Computed values

Crystal; Symmetry; Case; Method; Result
YZrAs2; R-3m; on the lattice of YZrP2; r2SCAN; "mean nearest-neighbor separation 2.712 Å; average As-site bond length (6 nearest neighbors) 2.735 Å"
MnWB4; Immm; -; OFR2; "mean density of states in a window of roughly ±0.4 eV centred on EF 0.429 states/eV per atom; spin polarization near the Fermi level 16.58 %; maximum site-projected spin moment 3.003 Bohr magnetons"
NiAs-type SnCu; P63/mmc; -; PBEsol; electrical resistivity at 300 K 5.4 uOhm cm
CaZn2PI3; Pm; -; DD-PBE0; computed band gap 3.80 eV